SnO2 (P42/mnm) with I on 2.08% of the O sites (1.1×10²¹ cm⁻³), periodic array of neutral dopants, at the undoped r2SCAN lattice, site symmetry m, no spin-orbit coupling
functional: TASK on r2SCAN geometries
remark: not checked against measurements; another form is close in energy, and other methods may prefer it
calculated mean energy of the I p level in the gap above the valence band edge: 0.35 eV
calculated bottom of the I p level in the gap, above the valence band edge: 0.14 eV
calculated E_top(I p gap level) − E_VBM: 0.44 eV
filling fraction of the gap level with I p character: 100 %
I share of the in-gap I p level: 28 %